| Formula | Space group | Functional | Result |
|---|---|---|---|
| TaCoPd | Cmcm, no. 63 | r2SCAN+SOC | magnetic anisotropy constant K 1.17 MJ/m³; MCA energy 0.31 meV per magnetic atom |
| LaGdCu2O2Te2 | P4mm, no. 99 | r2SCAN+SOC | magnetic anisotropy constant K 0.13 MJ/m³; MCA energy 0.13 meV per magnetic atom |
| Co2Ni7Pt2 | C2/m, no. 12 | r2SCAN+SOC | magnetic anisotropy constant K 0.35 MJ/m³; MCA energy 0.030 meV per magnetic atom; magnetocrystalline anisotropy field μ₀H_A 0.97 T; magnetic hardness parameter κ 0.74; theoretical limit of the magnetic energy product (BH)_max 159 kJ/m³ |
| K2Fe(AsO4)2 | P-3, no. 147 | r2SCAN+SOC | magnetic anisotropy constant K 0.71 MJ/m³; MCA energy 0.89 meV per magnetic atom |
| CrNi12Zn3 | P4/mmm, no. 123 | r2SCAN+SOC | magnetic anisotropy constant K -0.19 MJ/m³; MCA energy -0.027 meV per magnetic atom |
| VNi5Pd2 | Pbam, no. 55 | r2SCAN+SOC | magnetic anisotropy constant K 0.46 MJ/m³; MCA energy 0.045 meV per magnetic atom; magnetocrystalline anisotropy field μ₀H_A 5.0 T; magnetic hardness parameter κ 3.30; theoretical limit of the magnetic energy product (BH)_max 10 kJ/m³ |
| CsCa2Cr2H11 | I4/mmm, no. 139 | r2SCAN+SOC | magnetic anisotropy constant K -0.034 MJ/m³; MCA energy -0.022 meV per magnetic atom |
| C12H6MnN2O4 | C2/c | r2SCAN+SOC | magnetic anisotropy constant K 0.0013 MJ/m³; MCA energy 0.0023 meV per magnetic atom |
| ScFeNi2C | P4/mmm, no. 123 | r2SCAN+SOC | magnetic anisotropy constant K 0.22 MJ/m³; MCA energy 0.077 meV per magnetic atom |
| MnNi5Se | P4/mmm, no. 123 | r2SCAN+SOC | magnetic anisotropy constant K -0.68 MJ/m³; MCA energy -0.061 meV per magnetic atom |
| MnGaAl3 | Imma | r2SCAN+SOC | magnetic anisotropy constant K 0.25 MJ/m³; MCA energy 0.12 meV per magnetic atom |
| HfTi4Sn | P6/mmm, no. 191 | r2SCAN+SOC | magnetic anisotropy constant K 0.66 MJ/m³; MCA energy 0.11 meV per magnetic atom |